Calculated properties

formula & functional & remark & log10(kf/s⁻¹) at 200 °C & log10(kf/s⁻¹) at 300 °C & log10(kf/s⁻¹) at 400 °C & log₁₀(k_−1/s⁻¹), reverse step, per site with θ = 1 for each reacting adsorbate, T = 300 °C \\
\hline
the reaction CFO* → CF* + O* on Ru(0001) & harmonic transition-state theory on r2SCAN+rVV10//rev-vdW-DF2 & the same calculation in rev-vdW-DF2 missed its lab check on barriers & 0.0 & 2.2 & 3.8 & -6.6 \\
loss of one H atom from adsorbed CH3CH2O to the Mo(110) surface, leaving CH3CHO* and H* & harmonic transition-state theory on optB88-vdW//rev-vdW-DF2 & the same calculation in rev-vdW-DF2 missed its lab check on barriers & 4.9 & 6.3 & 7.3 & 5.0 \\